Simulation summary

Calculations on Pb2InI5 (I4/mcm) with HSE06 yield a calculated minimum vertical gap between the valence and conduction bands of 2.45 eV.